Simulation summary

We ran DFT (PBEsol) on ordered Ba0.5Sr0.5ZrO3 (space group P4/mmm) and found that its mass density is 5.841 g/cm3, its lattice parameter along the a axis is 4.152 Å and its mean nearest-neighbour (NN) distance of zirconium for a coordination number of 6 is 2.076 Å.
When hexagonal trisodium bismuthide (space group P63/mmc) is calculated with DFT (PBEsol), the heat of formation is -0.4 eV per atom. As measured, it has a formation enthalpy of -190.5 kJ/mol.